Crystal; Space group; System; Method; Remark; Result
Rb2Te2O7; Pbam; -; HSE06 hybrid DFT; -; "calculated least direct gap 3.19 eV; calculated band gap with spin-orbit coupling 2.62 eV; calculated least direct gap with spin-orbit coupling 3.20 eV"
HfAu4Al3; R-3m; -; r2SCAN meta-GGA; -; "absorption of a small sphere in water (400 to 700 nm) 13 μm²/μm³; absorption of a small sphere in water (700 to 1350 nm) 4.5 μm²/μm³"
C26H18F8N4O8; P-1; -; r2SCAN+rVV10 shifted to the HSE06 gap; -; "refractive index at 589 nm (at 18° from a) 1.54; refractive index at 589 nm (at 24° from c) 1.83; refractive index at 589 nm (at 19° from b) 1.87"
AuTiF6; P-1; -; r2SCAN+U+rVV10; -; "mean Bader basin volume (Au) 18.4 Å³; mean Bader basin volume (Ti) 6.5 Å³; mean Bader basin volume (F) 13.9 Å³"
C4H10CuN2O4; C2/m; -; r2SCAN+rVV10; -; mean electron mass 27.00 electron masses
Sc4Ru2CuAl; R-3m; 99Ru Mössbauer resonance; r2SCAN meta-GGA; -; "isomer shift against Ru metal (Ru) 0.09 mm/s; quadrupole coupling (Ru) 0.02 mm/s"
Ni6ZnAl; P4/mmm; -; r2SCAN meta-GGA; -; "shear modulus 89.3 GPa; Young's modulus 233 GPa; Poisson ratio 0.30; density 8.39 g/cm³; hydrostatic bulk modulus 198 GPa; universal anisotropy index 1.7"
AuSb; P63/mmc; -; r2SCAN meta-GGA; -; energy of formation 0.02 eV per atom
Sr2(OH)2ICl; P3m1; -; r2SCAN meta-GGA; -; "mean Bader basin volume (Sr) 18.7 Å³; mean Bader basin volume (O) 19.6 Å³; mean Bader basin volume (H) 2.9 Å³; mean Bader basin volume (I) 47.6 Å³; mean Bader basin volume (Cl) 34.4 Å³"
Nd3Co13B2; P6/mmm; -; r2SCAN meta-GGA; -; "states at the Fermi level per eV per atom of its element (Nd 5d) 0.42; states at the Fermi level per eV per atom of its element (Co 3d) 0.98; states at the Fermi level per eV per atom of its element (B 2p) 0.24"
NH4InI3; Pmm2; -; r2SCAN+rVV10; -; calculated band gap 0.00 eV
GdC6N9; Cmcm; 155Gd Mössbauer spectrum; r2SCAN meta-GGA; -; "isomer shift against a source in SmPd3 (Gd) 0.58 mm/s; quadrupole coupling (Gd) -6.86 mm/s; field gradient Vzz (Gd) -15.6 ×10²¹ V/m²; field gradient's asymmetry (Gd) 0.16"
BaCdGaF7; C2/c; -; r2SCAN meta-GGA; -; "electron mass (normal to the ab plane) 0.52 m_e; electron mass (along b) 0.56 m_e; electron mass (along a) 0.64 m_e"
Rb4U3NbO12; Im-3m; -; r2SCAN+U; -; "electron density of states mass 11 m_e; effective density of conduction states at 300 K 8.6e+20 per cm³; distance to the next conduction band of its spin 0.00 eV; hole density of states mass 46 m_e; effective density of valence states at 300 K 7.9e+21 per cm³; distance to the next valence band of its spin 0.00 eV"
Fe2PtCu; Cmmm; -; r2SCAN meta-GGA; -; "site moments (Fe) 3.11 μB; site moments (Pt) 0.38 μB; site moments (Cu) 0.07 μB"
Ti6Rh5Cu; Immm; -; r2SCAN meta-GGA; -; "mean Bader basin volume (Ti) 9.8 Å³; mean Bader basin volume (Rh) 20.3 Å³; mean Bader basin volume (Cu) 15.2 Å³"
Cs3Bi2P3S12; P21/c; -; r2SCAN+rVV10 shifted to the HSE06 gap; -; "refractive index at 589 nm (at 5° from c) 2.38; refractive index at 589 nm (along b) 2.45; refractive index at 589 nm (nearly perpendicular to the bc plane) 2.50"
NpPu3S4; Pm-3m; -; r2SCAN meta-GGA; -; states at Fermi level with spin-orbit coupling 0.83 per eV per atom
Mo5CrSi2; P-4m2; -; r2SCAN meta-GGA; -; "states at the Fermi level per eV per atom of its element (Mo 4d) 0.50; states at the Fermi level per eV per atom of its element (Cr 3d) 0.84; states at the Fermi level per eV per atom of its element (Si 3p) 0.12"
C20H14BN; P21; -; r2SCAN+rVV10; -; "field gradient Vzz (B) 3.03 ×10²¹ V/m²; field gradient's asymmetry (B) 0.59; quadrupole coupling size (B) 2.98 MHz; highest NQR line (B) 1.57 MHz; field gradient Vzz (N) 4.36 ×10²¹ V/m²; field gradient's asymmetry (N) 0.34"
MgIrCuZn; Pmmm; 193Ir Mössbauer resonance; r2SCAN meta-GGA; -; isomer shift against Ir metal (Ir) -0.50 mm/s
Ho2LuN3; P-3m1; -; HSE06 hybrid DFT; 4f levels left out; calculated least direct gap 1.43 eV
Ba2InZrS5; Cmc21; -; HSE06 hybrid DFT; -; sizes of the largest moments within atomic spheres (Zr) 0.39 μB
VNi12Sn3; P4/mmm; -; r2SCAN meta-GGA; -; net moment 0.00 μB per atom